Computed values

## O-covered Ir(111) (0.25 ML, fcc sites, 2×2), C atom (in C4O4W; bonded to O and W; one of 3 alike) of reacted W(CO)6 (split into C4O4W (on Ir and O) and 2 × CO (on Ir)), at a coverage of 0.98/nm²
r²SCAN on r²SCAN+rVV10 geometries results
remark: other products may be lower
C Bader charge (ground state): 0.88 e
net Bader charge of the core-ionized carbon atom, core-hole charge included: 0.25 e
adsorbate's uptake of Bader electrons in response to core ionisation (overstates the charge transfer): 0.92
initial-state C 1s CLS range over like atoms (max − min): 0.18 eV

## beta-Ga$_{2}$O$_{3}$ (010) (clean surface), C atom (in C5H7O2; bonded to O and 2 C; one of 2 alike) of reacted acetylacetone (enol) (split into C5H7O2 (on Ga) and H (on O)), at a coverage of 0.73/nm²
r²SCAN on r²SCAN+rVV10 geometries results
remark: the surface is metastable, as it has a lower form; other products may be lower; less sure, as electrons probably drifted into a level that the hole pulls down
net Bader charge of the core-ionized carbon atom, core-hole charge included: -0.38 e
adsorbate's uptake of Bader electrons in response to core ionisation (overstates the charge transfer): 0.27

## CH$_{3}$-terminated amorphous SiO$_{2}$ (4.1 Si-CH$_{3}$ nm⁻²), C atom (in a molecule with no bond to the surface; bonded to 3 H and Hf) of intact adsorbed Hf(MeCp)2Me(OMe), at a coverage of 0.69/nm²
r²SCAN on r²SCAN+rVV10 geometries results
remark: one small patch, and a learned potential made the glass
C Bader charge (ground state): -0.37 e
net Bader charge of the core-ionized carbon atom, core-hole charge included: -1.20 e
adsorbate's uptake of Bader electrons in response to core ionisation (overstates the charge transfer): 0.03

## bare (110)-oriented tungsten surface, C atom (bonded to H, N and C, and to W of the surface; one of 2 alike) of intact adsorbed imidazole, at a coverage of 0.88/nm²
r²SCAN on r²SCAN+rVV10 geometries results
C Bader charge (ground state): 0.15 e
net Bader charge of the core-ionized carbon atom, core-hole charge included: -0.84 e
adsorbate's uptake of Bader electrons in response to core ionisation (overstates the charge transfer): 0.85
initial-state C 1s CLS range over like atoms (max − min): 0.31 eV